Simulation summary

Q: What does HSE06 on r2SCAN geometries give for a Ga atom (bonded to 4 O; 2.50 Å from the defect) at interstitial H (charge +1; as a hydroxyl; nearest metals Zn at 2.3 Å, Ga at 2.5 Å, In at 2.6 Å, Zn at 2.8 Å and In at 2.9 Å) in InGaZnO4 (amorphous, low density, 5.53 g/cm³) (remark: such values missed their lab check; a learned potential made the glass)?
A: The ⁷¹Ga NMR quadrupolar coupling parameter C_Q is 7.3 MHz.